amorphous In-Zn oxide (In:Zn = 1:3), Zn atom (bonded to 4 O; 3.98 Å from the defect) at interstitial H (charge -1; as H on metal; nearest metals Zn at 1.7 Å, Zn at 1.8 Å, Zn at 2.4 Å, Zn at 3.0 Å and Zn at 3.3 Å)
functional: HSE06 on r²SCAN geometries
remark: such values missed their lab check; a learned potential made the glass; it may ionize in a larger cell; usually not the lowest form at this charge
C_Q (e²qQ/h) of ⁶⁷Zn: -26.0 MHz